First-principles data

the reaction Ta(CH3)2* + H* → Ta(CH3)* + CH4* on Si-terminated TaSi2(10-12) was studied in rev-vdW-DF2, where its TS Ta···C distance (bond cleavage) equals 2.38 Å, its dTS(C-H), forming bond equals 1.54 Å, its magnitude of the TS imaginary frequency with the slab atoms held fixed equals 1000 cm^-1, its transition-state net Bader charge of the adsorbate equals 0.39 e and its zero-point vibrational energy correction to the forward reaction barrier equals 0.02 eV.

An O atom (neighbours Zn at 1.89 Å (which has 4 O), In at 2.06 Å (5 O), In at 2.11 Å (5 O); H at 2.29 Å; 2.29 Å from the defect) at interstitial H (charge 0; as H on metal; nearest metals In at 2.3 Å, In at 2.5 Å, In at 2.6 Å, Ga at 2.7 Å and In at 2.8 Å) in InGaZnO4 in a low-density amorphous state at 4.75 g/cm³ was studied in LAK on r2SCAN geometries (remark: a learned potential made the glass; the structure isn't a minimum in HSE06; this form is never the stable one in HSE06), where its s-channel spin population in the atom's projector augmented-wave sphere equals 0.006 electrons and its p contribution to the atom's net spin in its projector augmented-wave (PAW) sphere equals 0.083 electrons.

Within r2SCAN+rVV10, butanethiol adsorbed on Si(100)-2×1 fully covered by H–Si–Si–OH dimers with the same orientation along the row (supercell area of 1.18 nm²) is found to have a μ_cell(after adsorption) − μ_cell(before adsorption), positive for the positive end outward of -0.02 e Å, a zero-point energy correction to the adsorption energy of 0.05 eV and a harmonic entropy change of adsorption, ΔS_ads(250 °C, 1 bar) of -185 J/(mol K).

an isolated pair of neutral Y and Rh atoms (lowest electronic state found, relative to the separate atoms) was studied in scalar-relativistic MP2 (remark: not checked against measurements), where its interaction energy at a separation of 0.3 Å equals 10494.1 eV, its interaction energy at a separation of 0.45 Å equals 3551.2 eV, its interaction energy at a separation of 0.5 Å equals 2555.7 eV, its interaction energy at a separation of 0.7 Å equals 862.0 eV, its interaction energy at a separation of 0.8 Å equals 518.6 eV and its interaction energy at a separation of 0.9 Å equals 307.1 eV.